An N atom (bonded to H and 2 Si) of intact adsorbed SiMe3(NHSiMe3) on bare C54-TiSi2(001) (coverage 0.64 per nm²) was studied in r2SCAN ΔSCF on r2SCAN+rVV10 geometries (remark: its lab check passed, but had no case like this; the thin slab distorts; the surface is metastable, as it has a lower form; a bond of the surface opens; the hole is probably overscreened in this small cell), where its N 1s BE (vs. EF, one-point calibration to experiment) equals 398.80 eV.